Simulation summary

| Formula | Symmetry | Case | Method | Result |
|---|---|---|---|---|
| Ti6CuZn2 | I4/mmm | partner: MgO(001), face: (0 0 1) | GGA-PBEsol | Wad on MgO(001) (DFT-PBEsol) 1.96 J/m2 |
| NbMn6Ga2Ge4 | P6/mmm | - | r²SCAN | magnetic moment 0.0 μ_B/atom |